DFT results

Task: estimate the PBEsol+U result for CdGdPtGe$_2$ (F222, no. 22).
Answer: DOS within ~0.4 eV of E$_F$ 0.240 states/eV per atom, spin polarisation in the vicinity of the Fermi level -0.84 % and highest spin magnetic moment among all atomic sites 6.921 Bohr magnetons

Task: estimate the LDA result for In$_3$SnPb$_2$Sb$_3$ (R3, no. 146).
Answer: DOS within ~0.4 eV of E$_F$ 0.420 states/eV per atom

Task: estimate the PBEsol result for silver indium sulfide (Pmn2$_1$, no. 31).
Answer: DOS within ~0.4 eV of E$_F$ 0.083 states/eV per atom

Q: What does PBEsol give for Ni$_3$AgAu$_2$In$_6$ (R$\bar{3}$, no. 148) (biaxially strained by +1.5% in the (0001) plane)?
A: The DOS within ~0.4 eV of E$_F$ is 0.463 states/eV per atom, the ΔE vs. the undeformed cell is 4.072 meV atom⁻¹ and the average in-plane stress (σ$_{xx}$ + σ$_{yy}$)/2 (tensile > 0) is 2.232 GPa.